Simulation summary

When AsH2PuRu in Cmcm is calculated with DFT-r2SCAN, the average interband dielectric loss factor ε″ over the 800–2500 nm band is 27. When Cr3Se4 in P-3m1 is calculated with r2SCAN+rVV10, the average interband dielectric loss factor ε″ over the 800–2500 nm band is 15. When Al3BaCo2Ga6 in P6/mmm is calculated with DFT-r2SCAN, the average interband dielectric loss factor ε″ over the 800–2500 nm band is 17. We ran DFT-r2SCAN on Sc4Ir2Si in R-3m and found that its average interband dielectric loss factor ε″ over the 800–2500 nm band is 25. We ran DFT-r2SCAN on CaNi4Si4Y in P4/mmm and found that its average interband dielectric loss factor ε″ over the 800–2500 nm band is 30. When ordered Ta0.5Nb1.5GaC in P3m1 is calculated with DFT-r2SCAN, the average interband dielectric loss factor ε″ over the 800–2500 nm band is 24. We ran DFT-r2SCAN on TiFeSi2 in Pbam and found that its average interband dielectric loss factor ε″ over the 800–2500 nm band is 36. We ran DFT-r2SCAN on In2Sn2Sr3 in C2/m and found that its average interband dielectric loss factor ε″ over the 800–2500 nm band is 13. We ran DFT-r2SCAN on AsC2InSc4 in P-6m2 and found that its average interband dielectric loss factor ε″ over the 800–2500 nm band is 14. When C2SbZr4 in Cmcm is calculated with DFT-r2SCAN, the average interband dielectric loss factor ε″ over the 800–2500 nm band is 30. We ran DFT-r2SCAN on IrPtZn4Si2 in P-6m2 and found that its average interband dielectric loss factor ε″ over the 800–2500 nm band is 11. We ran DFT-r2SCAN on Al3MgY4 in P4/mmm and found that its average interband dielectric loss factor ε″ over the 800–2500 nm band is 18. We ran DFT-r2SCAN on ordered Nb3In0.25Al0.75 in Pmmm and found that its average interband dielectric loss factor ε″ over the 800–2500 nm band is 48. When Nb2Rh3Ti in Cmmm is calculated with DFT-r2SCAN, the average interband dielectric loss factor ε″ over the 800–2500 nm band is 50. We ran DFT-r2SCAN on LaWMoSi2C in Pmmm and found that its average interband dielectric loss factor ε″ over the 800–2500 nm band is 25. When HfNiSb in P-6m2 is calculated with DFT-r2SCAN, the average interband dielectric loss factor ε″ over the 800–2500 nm band is 16.